Simulation summary

Q: What does optB88-vdW give for a neutral Zr vacancy in ZrPd6Zn (P4/mmm) (32-atom cell, from the pure elements) (remark: doubtful: it includes the strain energy of another functional's geometry)?
A: The formation energy is 4.87 eV.